First-principles data

CaFeO(AsO<sub>4</sub>) (P-1) / r²SCAN+U / heat of formation -2.15 eV per atom
Sr2CaUO6 (P21/c) / r²SCAN+rVV10 / heat of formation -3.44 eV per atom
Pt<sub>9</sub>Ag<sub>17</sub>Sb (R3m) / r²SCAN / heat of formation -0.05 eV per atom
ordered Bi<sub>3</sub>In<sub>0.75</sub>Al<sub>0.25</sub>O<sub>7</sub> (C2), NM calculation / r²SCAN / heat of formation -1.35 eV per atom
Ca<sub>2</sub>MgBi<sub>2</sub> (Cmc2<sub>1</sub>) / r²SCAN+rVV10 / heat of formation -0.90 eV per atom
Zr<sub>5</sub>Ge<sub>4</sub> (P6<sub>3</sub>/mcm) / r²SCAN / heat of formation -0.89 eV per atom
CdBe<sub>15</sub>Se<sub>8</sub>S<sub>8</sub> (Fmm2) / r²SCANh / heat of formation -1.05 eV per atom
1:2 ordered perovskite Ba<sub>3</sub>MgTa<sub>2</sub>O<sub>9</sub> / r²SCAN / heat of formation -3.31 eV per atom
ZnAlON (Pmc2<sub>1</sub>) / r²SCAN+rVV10 / heat of formation -1.73 eV per atom
beta-TiCu<sub>3</sub> / r²SCAN / heat of formation -0.10 eV per atom
Mg3HgS4 (I-42m) / r²SCAN+rVV10 / heat of formation -1.28 eV per atom
YZr<sub>5</sub>N<sub>4</sub> (C2/m) / r²SCANh / heat of formation -1.55 eV per atom